Simulation summary

Within r2SCAN, interstitial H in a-InGaZnO4 cooled at a rate of 270 K ps⁻¹ (168-atom model no. 1) (remark: a learned potential made the glass; not checked against measurements; the RPA puts such levels lower in energy) is found to have a charge transition level ε(+1/-1) below the CBM using the lowest-energy site of each charge state (-1 state restricted to the hydride) of -0.88 eV and an energy of the conduction band minimum relative to the (+1/-1) transition level, between each charge state's most favourable site of -0.74 eV.